crystal & space group & theory & bulk modulus B [GPa] \\
\hline
ordered Mg$_{0.75}$Zn$_{0.25}$Te & P-43m, #215 & DFT (r2SCAN) & 40 \\
chalcopyrite MgSiAs$_2$ & - & r²SCAN+rVV10 & 67 \\